r2SCAN meta-GGA predicts that tetragonal LaNiRhSnP (space group P4/nmm) has a field gradient Vzz (La) of 4.48 ×10²¹ V/m², a field gradient's asymmetry (La) of 0.00, a quadrupole coupling size (La) of 22.3 MHz, a highest NQR line (La) of 4.78 MHz, a field gradient Vzz (Ni) of -1.97 ×10²¹ V/m² and a field gradient's asymmetry (Ni) of 0.00.
HSE06 hybrid DFT gives monoclinic Tl₃As₂Br₉ (space group Cm) a calculated band gap of 2.50 eV.
r2SCAN meta-GGA predicts that KNaP3 (space group Fmmm) has a mean Bader charge (K) of 0.80 e, a mean Bader charge (Na) of 0.85 e and a mean Bader charge (P) of -0.55 e.
r2SCAN meta-GGA gives Gd5Ru2 (space group C2/c) a volume of 26.6 Å³ per atom.
r2SCAN+rVV10 predicts that CsTl2Zn2Cl7 (space group R32) has a hole mass (in the ab plane) of 4.8 m_e and a hole mass (along c) of 2.4 m_e.
r2SCAN meta-GGA predicts that tetragonal iron rhodium silicide Fe₃Rh₄Si (space group I4/mmm) has a log moment slope with log volume of 0.32 and a hydrostatic bulk modulus of 220 GPa.
HSE06 hybrid DFT gives Sr5V3O12Cl (space group P63/m) a calculated least direct gap of 5.64 eV and a calculated band gap with spin-orbit coupling of 5.58 eV.
r2SCAN meta-GGA predicts that orthorhombic Sr-In-Sn compound Sr₃In₃Sn₈ (space group Immm) has an electrons per atom (filled shells, In 5s) of 1.4, a band centre from the Fermi level (filled shells, In 5s) of -4.80 eV, an electrons per atom (filled shells, In 5p) of 1.9, a band centre from the Fermi level (filled shells, In 5p) of -3.50 eV, an electrons per atom (filled shells, Sn 5s) of 1.6 and a band centre from the Fermi level (filled shells, Sn 5s) of -7.04 eV.